Simulation summary

orthorhombic TiRuAl (#63); r²SCAN; near-Fermi-level density of states (DOS, window half-width ≈ 0.2 eV): 0.590 states/eV per atom; direction-averaged ωp: 4.440 eV; (ρλ)_avg over directions: 12.10 10⁻¹⁶ Ω m²
trigonal Sr₂CdBr₆ (#162), pressure: 1.5 GPa; HSE06+D3 (remark: without LO-TO splitting); maximum zone-center phonon frequency (no LO-TO splitting): 165 cm^-1